First-principles data

Compound; Symmetry; Functional; Remark; Result
Al2B6N5P3; P3m1; DFT (r2SCAN); -; hole mass (harmonic mean over directions) 0.358 m_e
Zn3AsClI2; Pm; DFT (PBEsol); -; "hole mass (harmonic mean over directions) 0.277 m_e; shear modulus (Hill average) 12.63 GPa; Young's modulus (Hill average) 33.19 GPa; Poisson's ratio (Hill average) 0.314; longitudinal speed of sound in a polycrystal 3.137 km/s; transverse speed of sound in a polycrystal 1.634 km/s"
HfPb2GeO8; Immm; DFT (r2SCAN); -; hole mass (harmonic mean over directions) 1.810 m_e
CaInLiS3; C2/m; GAM; doubtful; hole mass (harmonic mean over directions) 1.015 m_e
K2MgGeTe4; I-42m; DFT (PBEsol); -; "hole mass (harmonic mean over directions) 0.596 m_e; shear modulus (Hill average) 10.72 GPa; Young's modulus (Hill average) 27.20 GPa; elastic constant C11 32.80 GPa; elastic constant C12 12.19 GPa"
Bi3SbTe4Br4; Cm; HSE06+D3(BJ); -; "hole mass (harmonic mean over directions) 0.808 m_e; shear modulus (Hill average) 10.76 GPa; Young's modulus (Hill average) 27.91 GPa; highest zone-centre vibration of the computed cell 177.4 cm⁻¹; energy of mixing from SbTeBr and BiTeBr in the P21/m structure -1.051 meV/atom; Poisson's ratio (Hill average) 0.296"
LaAlSe2; P21/m; DFT (PBEsol); -; "hole mass (harmonic mean over directions) 0.359 m_e; shear modulus (Hill average) 39.83 GPa; Young's modulus (Hill average) 98.78 GPa; Poisson's ratio (Hill average) 0.240; longitudinal speed of sound in a polycrystal 4.504 km/s"
Co2SbAsSe2; P21; DFT (PBEsol); doubtful; hole mass (harmonic mean over directions) 0.451 m_e
Ga6ScAlO12; R-3; WC; -; hole mass (harmonic mean over directions) 2.211 m_e
Be3HgS2Se2; Fmm2; DFT (r2SCAN); -; "hole mass (harmonic mean over directions) 0.359 m_e; highest zone-centre vibration of the computed cell 553.4 cm⁻¹; energy of mixing from Be2SSe and Hg2SSe in the P-4m2 structure 58.62 meV/atom"
YLuF2Cl4; C2; rev-vdW-DF2; doubtful; hole mass (harmonic mean over directions) 1.330 m_e
SrSnSe2; Cm; vdW-DF-C09; doubtful: the gap is so narrow that the bands may be inverted; hole mass (harmonic mean over directions) 0.070 m_e
ordered FrBa0.5Sr0.5F3; Fm-3m; OFR2; doubtful; hole mass (harmonic mean over directions) 1.477 m_e
ScGaCO; R-3m; mBJ; -; hole mass (harmonic mean over directions) 0.355 m_e
ordered Na0.5Li0.5InO2; I-4; DFT (r2SCAN); -; "hole mass (harmonic mean over directions) 1.121 m_e; highest zone-centre vibration of the computed cell 615.4 cm⁻¹"
RbLi2VO4; I-42m; DFT (r2SCAN); -; hole mass (harmonic mean over directions) 2.067 m_e
NaAgLi2ZrO4; Cm; DFT (PBEsol); doubtful; hole mass (harmonic mean over directions) 2.644 m_e
NaLiH6PtO6; P3; r²SCAN+D3(BJ); doubtful; hole mass (harmonic mean over directions) 3.016 m_e
Na2PdS2; Cmc21; DFT (r2SCAN); -; hole mass (harmonic mean over directions) 1.706 m_e
HgMg5S4Te2; R3; DFT (r2SCAN); -; hole mass (harmonic mean over directions) 0.866 m_e
ordered Mg0.5Zn0.5SiSb1.5P0.5; P1; DFT (r2SCAN); -; "hole mass (harmonic mean over directions) 0.191 m_e; energy of mixing from MgZnSi2P4 and MgZnSi2Sb4 in the I-4 structure 26.41 meV/atom"
CaAlBiO; P63mc; mBJ; -; hole mass (harmonic mean over directions) 0.260 m_e
NaInGa2S4; I4/m; MS1; -; hole mass (harmonic mean over directions) 1.969 m_e
K2PdH6; Fm-3m; r²SCAN+D3(BJ)-ATM; doubtful; hole mass (harmonic mean over directions) 2.602 m_e
Ga2Al3As5; Cm; DFT (r2SCAN); -; hole mass (harmonic mean over directions) 0.212 m_e
ordered ZnGa0.5Al1.5O4; R-3m; DFT (r2SCAN); doubtful; hole mass (harmonic mean over directions) 0.914 m_e
LiBaAlBi2; I-4m2; mTASK; -; hole mass (harmonic mean over directions) 0.169 m_e
Ca2SrI6; P-62m; r²SCAN+SOC; -; hole mass (harmonic mean over directions) 0.754 m_e
CsTl2I3; P-3m1; rSCAN; -; hole mass (harmonic mean over directions) 1.221 m_e
Ra2MgF6; I4/mmm; rSCAN; doubtful; hole mass (harmonic mean over directions) 3.409 m_e
ordered Cd0.75Hg0.25S0.5Se0.5; Pmm2; mBEEF; -; hole mass (harmonic mean over directions) 0.248 m_e
Pt4Se3S; I-42m; hybrid DFT (HSE06); -; "hole mass (harmonic mean over directions) 0.588 m_e; energy of mixing from PtS and PtSe in the P42/mmc structure 15.23 meV/atom"